## HO₄PSn [P2₁/c, #14], O vacancy, Wyckoff 4e, x = 0.49, y = 0.08, z = 0.77, equilibrated with the competing phases the compound would decompose into
r²SCAN+rVV10 with HSE06 band edges results
remark: further charges may be stable
formation energy with the Fermi level at midgap: 0.41 eV

## AlO₄Ta [I4₁md, #109], H interstitial
r²SCAN with HSE06 band edges results
ZPL for capture of a valence-band hole (initial charge state 0): 3.65 eV
lattice reorganization energy λ (h⁺ capture, initial q = 0): 1.02 eV
mean phonon energy E_ph for capture of a hole by the 0 charge state: 81 meV
lower bound on the Huang–Rhys factor S for hole capture in charge state 0: 12.5
classical energy barrier for hole capture by multiphonon emission at charge 0: 1.70 eV
emission peak energy for radiative hole capture in charge state 0: 2.63 eV